Calculated properties

zincite (zinc oxide), Au-for-Zn substitution, charge 0, spin 1/2, about Cs symmetry, nucleus: O with 4 Zn at 1.97 to 2.00 Å, 5.31 Å from the atom with the most spin
functional: DD-PBE0 on HSE06 geometries
remark: rough, as it's sensitive to the k-mesh
¹⁷O hyperfine coupling (Axx + Ayy + Azz)/3: -3.42 MHz
anisotropic part b of the ¹⁷O hyperfine interaction (A∥ = a_iso + 2b): -1.38 MHz

gas-phase electron-impact dissociative ionization e + GaH₂(NH₂) → GaH₂⁺ + NH₂ + 2e
functional: B2GP-PLYP-D3(BJ)//ωB97X-D3(BJ)
remark: not checked against measurements
0 K thermochemical limit for the reaction: 10.95 eV